Simulation summary

Crystal & Symmetry & Theory & Remark & Maximum magnetic moment on an individual atom [Bohr magnetons] & Magnetic polarization J [T] & Magnitude of the spin polarization at the Fermi level [%] & E(lowest non-FM order) − E(FM) [meV per magnetic atom] \\
\hline
MnPd$_6$Bi & No. 166 & DFT-r2SCAN & the magnetic order is undecided & 4.24 & 0.44 & 19 & 4 \\